Computed values

formula	functional	remark	Δ_rE for separately adsorbed species [eV]
CCO(ads) → CO(ads) + C(ads) on Ru(0001)	rev-vdW-DF2	not checked against measurements	-0.63